{"compound": "Cs3Rb3Bi2", "space_group": "P3m1", "system": "+1.6% biaxial strain in the (0001) plane", "method": "HSE06", "computed VBM–CBM gap [eV]": 0.26}